Computed values

We ran HSE06-D3(BJ)//r2SCAN+rVV10 on the reaction O-SiH(NMe2)2* + H2O → O-Si(NMe2)2(OH)* + H2 (co-reactant's ligand exchange; following O-H* + SiH(NMe2)3 → O-SiH(NMe2)2* + HNMe2; the grafted Si is bonded to one O of the surface) on α-cristobalite SiO<sub>2</sub>(101) with a single-silanol surface concentration of 4.9 × 10¹⁴ cm⁻² (cell area 1.63 nm²) and found that its lowest unoccupied energy level of the product slab with respect to vacuum, without any gaseous by-product is -0.90 eV.